Calculated properties

crystal & space group & theory & result \\
\hline
Zn8BN & P3m1 & r²SCAN & width of the clear window above the lowest plasmon 0.00 eV; width of the hyperbolic range of photon energy 0.60 eV; chroma C* 9; lightness L* 85; redness a* 0.00; yellowness b* -9 \\
SbF3 & Ama2 & HSE & computed least direct gap 6.35 eV \\
Ba3(BO3)As & P63/mmc & r²SCAN & net moment 0.0 μB/atom \\
N$_{3}$OSc$_{2}$Ti$_{2}$ & R$\bar{3}$m, #166 & r²SCAN & volume 10 Å³/atom \\